Within RPBE, a Si3≡C• dangling bond near the Al₂O₃/4H-SiC(0001) interface (1.0 Å into the 4H-SiC from interface 2, the C face, (000-1), of 4H-SiC against Al2O3, total charge 0, reaction: C-H → bare C + H in a nearby bond) (remark: one path at one site in one model; the products have a lower arrangement; the same calculation in HSE06 missed its lab check) is found to have a barrier height for the reverse reaction of 1.25 eV and a reaction energy, ΔE of 1.65 eV.
Within rev-vdW-DF2, B diffusion into the Cu(111) surface (2.0 × 10¹⁴ B atoms/cm², migration from the most favorable site no deeper than 2.15 Å to the most favorable one 2.15–4.3 Å deep) (remark: not checked against measurements) is found to have an overall ΔE‡ (no ZPE correction) of 1.27 eV, a ZPE correction to E_a of -0.03 eV and a preexponential factor A at 300 °C of 8.1e+12 s⁻¹.
Within transition-state theory on rev-vdW-DF2//r2SCAN+rVV10, the etch step *RuOF2 + *F → RuOF3(g) (the Ru is an adatom, and takes F from the terrace) on Ru(0001) with 8.9×10¹⁴ cm⁻² F adsorbed on the terrace (simulation cell with a 1.01 nm² cross-section parallel to the surface) (remark: not checked against measurements; its electronic state is in doubt; the products lie above the transition state) is found to have a lg(k/s⁻¹) for passage over the barrier at 25 °C of 4.9, a lg(k/s⁻¹) for passage over the barrier at 250 °C of 8.4 and a lg(k/s⁻¹) for passage over the barrier at 600 °C of 10.3.
Within rev-vdW-DF2//r2SCAN+rVV10, MoCl5 adsorbed on a full inhibitor layer of p-toluidine (bound by toluidine → C7H8N* + ½ H2; 2.0 per nm²) on clean (110) surface of molybdenum (cell footprint 1.54 nm²) (remark: not checked against measurements; the adsorbed precursor is ionized, so this holds only at about one per cell) is found to have a molecular adsorption energy, E(surface + molecule) − E(surface) − E(molecule) of -2.57 eV.